First-principles data

transition-state theory on rev-vdW-DF2//r2SCAN+rVV10 predicts that the reaction C6H6O3P* + H* → C6H6 + HO3P* at a full inhibitor layer of phenylphosphonic acid (bound by PhPO3H2 + OH* → PC6H6O3* + H2O; 3.6 per nm²) on a-Al2O3 slab with 7.2 surface OH per nm² (1.11 nm² cell) (remark: r2SCAN+rVV10 missed its lab check on layers' densities and losses; one patch of a glass that a learned potential made; the slab has a lower form) has a Arrhenius activation energy of desorption of the gaseous product (250 °C) of 0.37 eV and a log10 of the rate constant of desorption of the gaseous product in s⁻¹ (250 °C) of 11.4.

transition-state theory on ωB97M-V//r2SCAN+rVV10 predicts that the reaction N-H* + MoCp2H2 → N-MoH2(C5H5)* + CpH (MoCp2H2 = bis(cyclopentadienyl)dihydridomolybdenum) on amorphous Si3N4 with 4.3 NH2 and 4.3 NH per nm² (1.16 nm² cell, gas at 10 Pa) (remark: not checked against measurements; its edge-sharing tetrahedra may be unusually reactive; one patch of a glass that a learned potential made; the slab has a lower form) has a Arrhenius activation energy of desorption of the gaseous product (250 °C) of 0.88 eV and a log10 of the rate constant of desorption of the gaseous product in s⁻¹ (250 °C) of 10.3.

transition-state theory on rev-vdW-DF2//r2SCAN+rVV10 gives the reaction O-H* + Ru(EtCp)2 → O-Ru(EtCp)* + EtCpH (Ru(EtCp)2 = bis(ethylcyclopentadienyl)ruthenium) at a full inhibitor layer of (dimethylamino)dimethyl(3,3,3-trifluoropropyl)silane (bound by SiMe2(C2H4CF3)(NMe2) + H* → SiC5H10F3* + C2H7N; 0.7 per nm²) on methylated a-SiO2 slab modeling SiOCH, bearing 2.8 Si-CH3 groups and 1.4 OH groups per nm² (1.45 nm² cell, gas at 10 Pa) (remark: not checked against measurements; includes a rearrangement of the surface; one patch of a glass that a learned potential made; the slab may have a lower form; with estimated vibrations) a Arrhenius activation energy of desorption of the gaseous product (250 °C) of 1.34 eV and a log10 of the rate constant of desorption of the gaseous product in s⁻¹ (250 °C) of 6.3.

transition-state theory on r2SCAN+rVV10 gives the reaction O-H* + Hf(NMe2)4 → O-Hf(NMe2)3* + HNMe2 (Hf(NMe2)4 = tetrakis(dimethylamido)hafnium) on a-HfO2 slab with 6.7 surface OH per nm² (1.19 nm² cell, gas at 10 Pa) (remark: not checked against measurements; one patch of a glass that a learned potential made; with estimated vibrations) a Arrhenius activation energy of desorption of the gaseous product (250 °C) of 0.87 eV, a log10 of the prefactor of desorption of the gaseous product in s⁻¹ (250 °C) of 19.2 and a log10 of the rate constant of desorption of the gaseous product in s⁻¹ (250 °C) of 10.8.

transition-state theory on optB88-vdW//r2SCAN+rVV10 predicts that the reaction O-H* + Ru(EtCp)(NC4H4) → O-Ru(EtCp)* + pyrrole (Ru(EtCp)(NC4H4) = (ethylcyclopentadienyl)(pyrrolyl)ruthenium) on amorphous TiO2 with 4.1 OH per nm² (1.46 nm² cell, gas at 10 Pa) (remark: not checked against measurements; one patch of a glass that a learned potential made; with estimated vibrations) has a Arrhenius activation energy of desorption of the gaseous product (250 °C) of 0.92 eV and a log10 of the rate constant of desorption of the gaseous product in s⁻¹ (250 °C) of 7.4.

transition-state theory on r2SCAN+rVV10 predicts that the reaction [C6H6N]* + Ru(PhEt)(Et-chd) → [C6H6N]Ru(PhEt)* + Et-chd (Ru(PhEt)(Et-chd) = (1-ethyl-1,4-cyclohexadiene)(ethylbenzene)ruthenium) at a full inhibitor layer of aniline (bound by aniline → C6H6N* + ½ H2; 4.5 per nm²), less one molecule per cell, on clean TiN(100) (1.78 nm² cell, gas at 10 Pa) (remark: not checked against measurements; with estimated vibrations) has a Arrhenius activation energy of desorption of the gaseous product (250 °C) of 0.57 eV, a log10 of the prefactor of desorption of the gaseous product in s⁻¹ (250 °C) of 14.5 and a log10 of the rate constant of desorption of the gaseous product in s⁻¹ (250 °C) of 9.0.